Simulation summary

At the DFT-PBEsol level, the band of the Hf-O stretch of O bonded to three Hf and Si (one mode per cell) at the reacting site after the step O-H* + Si(nPr)Cl3 → O-Si(nPr)Cl2* + HCl on hydroxylated monoclinic HfO2(-111), with 2.3 terminal OH and 2.3 bridging OH per nm² (1.3 nm² cell) (remark: the product may have lower forms) shows an avg. bond length (stretching bonds) of 2.322 Å.